Simulation summary

Crystal	Space group	System	Method	Electronic density of states near the Fermi level (within about 0.2 eV) [states/eV per atom]
intermetallic PdCuGa2	P4/mmm, No. 123	on the lattice of PdCuAl2	SCAN+rVV10	0.195